DFT results

revTPSS run on Mg4Pd2Sn5 [P2/m], neutral Mg interstitial, 33-atom cell finished: electronic DOS in a window of about ±0.4 eV centered on the Fermi energy = 0.390 states/eV per atom
PBEsol run on Ag1 F5 K1 [C2/m] finished: enthalpy of formation = -1.54 eV/atom
HISS run on Cd1 S1 Te2 Zn2 [I-4m2], (100)-oriented surface, 8.4 Å thin film finished: IP = 5.91 eV
PBEsol run on heazlewoodite-type trinickel diselenide, (10-10)-oriented surface, 6.9 Å thin film finished: electronic DOS in a window of about ±0.2 eV centered on the Fermi energy = 0.815 states/eV per atom
EV93 run on Nb1 O4 V1 [I-4m2], S_O center (next to 1 Nb and 2 V), substituted fraction x = 1/20 finished: electronic DOS in a window of about ±0.4 eV centered on the Fermi energy = 0.426 states/eV per atom, near-EF spin polarization = 88.04 %, total spin moment per cell = 9.574 μB, largest on-site spin moment = 1.790 μB
PBEsol run on Ni3 Rh1 [P6_3/mmc] finished: magnetic moment per atom = 0.76 μ_B/atom
DSH run on sodium hexafluorobismuthate [R-3] (remark: doubtful) finished: calculated widest gap in the density of states around EF = 9.300 eV
r2SCAN run on L12 Pt3Sn [Pm-3m], Al substituting for Sn, 1 in 8 finished: substitution energy E_sub = -1.34 eV
r2SCAN run on InAl3As2Sb2 [R3m], neutral Sb-on-In antisite, 32-atom cell finished: mean outward displacement of first-shell atoms from the defect site = 0.135 Å, maximum host-atom displacement Δr_max = 0.223 Å
r²SCAN+rVV10 run on Cr4 V3 [R3m], Ti_V center (site 1 of 3), substituted fraction x = 1/12 finished: electronic DOS in a window of about ±0.4 eV centered on the Fermi energy = 0.880 states/eV per atom
HISS run on Ag1 K2 S4 V1 [Fddd], (010)-oriented surface, 12.8 Å thin film (remark: doubtful: it includes the strain energy of another functional's geometry) finished: surface energy = 0.21 J/m²
r2SCAN run on Ge2 P1 Ti3 Zr3 [P-62m], W_Ti center, substituted fraction x = 1/9 finished: substitution energy E_sub = 1.37 eV
HSE06 run on Al2 Co3 Nb1 [P4/mmm], (110)-oriented surface, 7.8 Å thin film finished: calculated electronic band gap = 0.00 eV
PBEsol run on Fe1 Ni4 Pd1 [C2/m], (100)-oriented surface, 15.1 Å thin film finished: electronic DOS in a window of about ±0.2 eV centered on the Fermi energy = 1.046 states/eV per atom, near-EF spin polarization = -68.55 %, largest on-site spin moment = 2.856 μB
MACE-MPA-0 (machine-learned potential) run on CoNi3 [R-3m], (11-20) surface, 7.3 Å film finished: surface energy = 2.86 J/m²
r2SCAN run on paramontroseite vanadium dioxide, (100)-oriented surface, 4.6 Å thin film finished: calculated electronic band gap = 0.00 eV [experimental value: bulk VO2 (P21/c): band gap 0.7 eV (300 K)]
PBEsol run on ordered Mg0.5Zn0.5Se [I-42d] finished: bulk modulus B = 56 GPa
PBEsol run on ordered Hf0.5Zr0.5AsS [Imm2], (100)-oriented surface, 3.6 Å thin film (remark: doubtful) finished: electronic DOS in a window of about ±0.2 eV centered on the Fermi energy = 0.112 states/eV per atom
r2SCAN run on Ag3 Y4 Zn1 [P4/mmm] finished: electronic DOS in a window of about ±0.4 eV centered on the Fermi energy = 0.720 states/eV per atom
PBEsol run on ordered Cs0.5K0.5IO3 [Pm] (remark: doubtful: the cell and its end members may not have kept one structure) finished: mixing enthalpy with respect to Pmn21 CsIO3 and Pmn21 KIO3 = 5.875 meV atom⁻¹
r2SCAN run on Mn2FeNi [I-4m2], (100) surface, 5.2 Å film finished: electronic DOS in a window of about ±0.2 eV centered on the Fermi energy = 0.648 states/eV per atom, near-EF spin polarization = -49.27 %, largest on-site spin moment = 4.174 μB
r2SCAN run on ordered W0.4Mo0.6, slab model of the (110) surface, approximately 9 Å thick, with Nb on the outermost Mo sites finished: workfunction = 4.69 eV
r²SCAN+SOC run on Sc3AsTe3 [P21/m], (010) surface, 9.9 Å film finished: electron affinity = 4.94 eV
HSE06+D3 run on ordered Hf0.5Ti0.5S0.5Se1.5 [C2/m], free-standing 2D crystal, 2 monolayers finished: IP = 5.84 eV